Simulation summary

Mg5SiP2 (space group R-3m) was studied in r²SCAN+rVV10, where its E_f equals -0.54 eV/atom.
Within r²SCAN+U+rVV10, GaGeF7 (space group P21/c) (without spin polarization) is found to have an E_f of -2.70 eV/atom.